cubic Na<sub>3</sub>SrYSe<sub>4</sub> [P-43m], on the lattice of Na3CaYSe4 by HSE06@PBE -> calculated direct gap E<sub>g</sub>,dir 3.545 eV
Ru2Ga [P63/mmc] by DFT (LDA) -> density of states within about 0.2 eV of the Fermi energy 1.357 states/eV per atom, spin polarization near the Fermi level -2.18 %, largest on-site spin moment 0.652 μB